Al₂Ge₂O₇ [No. 15] by r²SCAN with HSE06 band edges (remark: only lower bounds) → n-type Fermi-level limit below the conduction band edge 1.07 eV
Bi₆HfO₁₆P₂ [No. 5], Fe at the Hf position, in the growth that favours it most by r²SCAN with HSE06 band edges (remark: further charges may be stable) → formation energy (EF = Eg/2) -0.21 eV
germania [No. 40], at 600 K by DFT (r2SCAN) → lattice contribution to the thermal conductivity 3.8 W/m·K, lattice thermal conductivity κ_pure of isotopically pure material 3.8 W/m·K, lattice thermal conductivity at a grain size of 100 nm 3.2 W/m·K, lattice thermal diffusivity αL 1.7 mm²/s, anharmonic phonon linewidth as a percentage of phonon frequency (weighted by heat capacity) 3.5
HgHfSe2 [R-3m] by r²SCAN+rVV10 → Hg-site Vzz 0.95 ×10²¹ V/m², electric field gradient asymmetry η at the mercury nucleus 0.00, magnitude of the Hg quadrupole coupling constant 8.89 MHz, highest Hg NQR frequency 4.44 MHz
Ba₂MgP₂ [No. 72] by HSE06 + SOC → undoped b-axis Seebeck coefficient at 600 K -51 μV/K, intrinsic Seebeck coefficient along the c axis at 600 K -226 μV/K
FeGeTa [No. 62], neutral vacant Ge site, Ge-rich by DFT (r2SCAN) (remark: ends as Fe on Ge's site, 4.3 Å from a vacancy of Fe) → change in net magnetic moment 5 μ_B
lanthanum copper oxysulfide [No. 129], Zr at the La position, in the growth that favours it most by r²SCAN with HSE06 band edges → formation energy in the +1 charge state with the Fermi level at the valence band maximum -0.08 eV
olivine-type InLiO₄Si, at 300 K by DFT (r2SCAN) → anharmonic phonon linewidth as a percentage of phonon frequency (weighted by heat capacity) 3.3